Simulation summary

Crystal & Symmetry & Theory & Remark & Magnetic moment [μB/atom] \\
\hline
monoclinic Al3Sb3Te2Zn2 & C2 & r2SCAN meta-GGA & - & 0.0 \\
Rh2TiIn & P4/mmm & r2SCAN meta-GGA & the magnetic order is undecided & 0.0 \\
monoclinic CuLa8Ni2Ru & Pm & r²SCAN+rVV10 & - & 0.0 \\
Zr2AgZn & Fm-3m & r2SCAN meta-GGA & - & 0.0 \\
cubic CaNi7Pt56 & Fm-3m & r2SCAN meta-GGA & - & 0.3 \\
rhombohedral Hf3KN4 & R-3m & r²SCAN+rVV10 & - & 0.0 \\
FrRb11(OCN)12 & C2 & r²SCANh & - & 0.0 \\
monoclinic MnO6Si2Sn & C2/c & r²SCAN+U & - & 0.0 \\
tetragonal As2O5 & P41212 & HSE06 hybrid DFT & - & 0.0 \\
tetragonal Ba2N5Sb2Zr10 & I-4m2 & r2SCAN meta-GGA & - & 0.0 \\
trigonal H2Mg7Mo3N12O2W3 & P3m1 & r²SCAN+rVV10 & - & 0.0 \\
rhombohedral Co27LuMn26 & R3m & r2SCAN meta-GGA & - & 2.1 \\
orthorhombic Ca2Si & - & r2SCAN meta-GGA & - & 0.0 \\
monoclinic AgMo6Te6 & C2/m & r²SCAN+D4 & - & 0.0 \\
triclinic Nb4S4Sb3Se4 & P-1 & r²SCAN+rVV10 & the magnetic order is undecided & 0.2 \\
hexagonal MoN7Ta6 & P-6 & r2SCAN meta-GGA & - & 0.0 \\
trigonal Ca4Ge3Th & P-31m & r2SCAN meta-GGA & - & 0.0 \\
hexagonal Al3Mo8N16 & P63/mmc & r2SCAN meta-GGA & - & 0.0 \\
tetragonal Cs2Cu6S5 & I4/mmm & r2SCAN meta-GGA & - & 0.0 \\
rhombohedral B3LiNaSi & R-3m & r2SCAN meta-GGA & - & 0.0 \\
low-pressure BMg3N3 & - & r2SCAN meta-GGA & - & 0.0 \\
orthorhombic AlPtY & Pnma & r2SCAN meta-GGA & - & 0.0 \\
orthorhombic AgF4Na & Cmc21 & HSE06+D3 & - & 0.0 \\
tetragonal Al2F7S2Zr2 & I4/mmm & r2SCAN meta-GGA & - & 0.0 \\
hexagonal HgOS & P63 & HSEsol & - & 0.0 \\
triclinic AgF12Ta2 & P-1 & r²SCAN+rVV10 & the magnetic order is undecided & 0.1 \\
WGe & P4/nmm & r2SCAN meta-GGA & - & 0.0 \\
orthorhombic BiCs2La3Te4 & Cmmm & r²SCAN+rVV10 & - & 0.0 \\
tetragonal AlScTh & P4mm & r2SCAN meta-GGA & - & 0.0 \\
monoclinic O8V3Zn & C2/m & r²SCAN+U & the magnetic order is undecided & 0.1 \\
AuIn11Si12Se36 & C2 & r²SCAN+rVV10 & - & 0.0 \\
VFeOsAl & F-43m & r2SCAN meta-GGA & - & 0.0 \\